{"formula": "CrNbSe₄", "case": "two-dimensional structure, isotropic in-plane strain of +2.4%", "xc": "PW91", "net spin moment [μB/atom]": 0.50}
{"formula": "VTiNbO6", "sg": "Cm", "case": "+1.5% biaxial strain in the (001) plane", "xc": "PBE", "net spin moment [μB/atom]": 0.22}
{"formula": "orthorhombic CsCoNO₄", "sg": "Pna2₁", "xc": "r2SCAN", "net spin moment [μB/atom]": 0.00}
{"formula": "TiCoNiAg", "sg": "P4mm", "xc": "BLYP", "net spin moment [μB/atom]": 0.00}